| formula | space group | case | method | remark | result |
|---|---|---|---|---|---|
| CsCo2P2 | I4/mmm | (100) surface, 7.3 Å film | DFT (LDA) | - | computed band gap 0.00 eV |
| AuCu4Si | C2/m | neutral Cu-on-Au antisite, 24-atom cell, from the pure elements | DFT-PBEsol | - | defect formation enthalpy ΔH_f 0.34 eV |
| Sr2Pt2In intermetallic | C2/c, #15 | (010) facet, 8.9 Å thick | hybrid DFT (HSE06) | - | DOS within ~0.2 eV of E_F 0.380 states/eV per atom |
| Nb6MoRu intermetallic | I4/mmm, #139 | Au_Ru center, 1 of 4 replaced | optB88-vdW | doubtful: it includes the strain energy of another functional's geometry | energy of substitution 0.87 eV |
| wurtzite zinc sulphide | - | Rh_Zn center, 1 of 18 replaced | r²SCAN+D3(BJ)-ATM | - | total spin moment per cell 3 Bohr magnetons; highest spin magnetic moment among all atomic sites 1.726 Bohr magnetons |
| MgCd5Te6 (magnesium cadmium telluride) | P-4m2, #115 | neutral Cd_i center, 24-atom host supercell | DFT (r2SCAN) | - | computed energy gap between occupied and unoccupied states 0.000 eV |
| silver aluminium telluride (AgAlTe2) | Pmn21, #31 | (100) facet, 8.8 Å thick | DFT-PBEsol | - | electron affinity (EA) 4.08 eV |
| FeZn2 intermetallic | Cmcm, #63 | (001) facet, 4.2 Å thick | hybrid DFT (HSE06) | doubtful | DOS within ~0.2 eV of E_F 0.315 states/eV per atom |
| AlIn4AsSb4 | P1, #1 | Sn_In center (site 4 of 4), 1 of 12 replaced | hybrid DFT (HSE06) | - | computed largest eigenvalue gap in the neighborhood of the Fermi level 0.237 eV; computed energy gap between occupied and unoccupied states 0.000 eV |
| Sr2Ga2Ge (strontium gallium germanide) | C2/m, #12 | neutral Kr_i center, 30-atom host supercell | TM | - | DOS within ~0.4 eV of E_F 0.418 states/eV per atom |
| V2GeO6 | C2/m | - | vdW-DF2 | - | magnetic moment per atom 0.22 Bohr magnetons per atom |
| Si6GeSn5 | Cm | neutral Si vacancy (site 4 of 6), 36-atom cell, from the pure elements | r²SCAN+rVV10 | - | defect formation enthalpy ΔH_f 0.76 eV |
| BaMg2PtAu intermetallic | I4mm, #107 | (100) facet, 4.4 Å thick | hybrid DFT (HSE06) | - | work function 2.83 eV |
| LaCoN3 (lanthanum cobalt nitride) | C2/m, #12 | (010) facet, 4.0 Å thick | PET-MAD-S 1.6+D3(BJ) (machine-learned potential) | - | E_surf 0.96 J/m^2 |
| 3R-lithium titanium disulfide | - | neutral V_Ti center, 52-atom host supercell | DFT (r2SCAN) | - | DOS within ~0.4 eV of E_F 0.443 states/eV per atom |
| SrMgHfPt2 intermetallic | I-4m2, #119 | Au_Pt center, 1 of 10 replaced | DFT-PBEsol | - | energy of substitution 0.88 eV |